Simulation summary

DD-PBE0 on HSE06 geometries gives the lithium-nitrogen pair (Li_Mg–N_O) in MgO (charge -1, spin 1/2, about C4v symmetry, nucleus: Mg with 5 O at 2.06 to 2.11 Å and 1 N at 2.14 Å, 2.14 Å from the atom with the most spin) (remark: the isotropic part lacks core polarization) an isotropic ²⁵Mg hyperfine coupling a of -11.9 MHz and an axial ²⁵Mg hyperfine coupling b (A∥ = a + 2b) of -2.44 MHz.